DFT results

Formula  Symmetry  Method  Electron effective mass m* [m_0]
Cd2SnF6  P-31m  r2SCAN+rVV10  0.65